* W on In's site with added H near the interface of amorphous Al2O3 on amorphous In3GaZn2O8, 6.5 Å into the amorphous In3GaZn2O8 from interface 1: HSE06 hybrid DFT (remark: one site in one model; this method missed its lab check) isotropic HFCC (183W) of the atom with the largest spin population, charge state +3 -150.6 MHz
* Se vacancy with added F near the interface of amorphous HfO2 on monolayer WSe2, 1.6 Å into the monolayer WSe2 from interface 1: HSE06+D3(BJ) (remark: one site in one model; its depth differs with its charge; this method missed its lab check) isotropic HFCC (183W) of the atom with the largest spin population, charge state -2 -19.8 MHz
* W on In's site with added H near the interface of amorphous Al2O3 on bixbyite In2O3(001), 3.7 Å into the bixbyite In2O3 from interface 1: HSE06 hybrid DFT (remark: one site in one model; the passivant doesn't stay bonded at the defect; this method missed its lab check) isotropic HFCC (183W) of the atom with the largest spin population, charge state +2 -128.6 MHz
* a Se vacancy near the interface of h-BN on monolayer WSe2, 1.6 Å into the monolayer WSe2 from interface 2, at a site bonded to 3 W: HSE06+D3(BJ) (remark: one site in one model; this method missed its lab check) isotropic HFCC (183W) of the atom with the largest spin population, charge state -1 -16.1 MHz
* W on In's site with added H near the interface of amorphous HfO2 on amorphous In3GaZn2O8, 6.6 Å into the amorphous In3GaZn2O8 from interface 1: HSE06 hybrid DFT (remark: one site in one model; this method missed its lab check) isotropic HFCC (183W) of the atom with the largest spin population, charge state +3 -166.0 MHz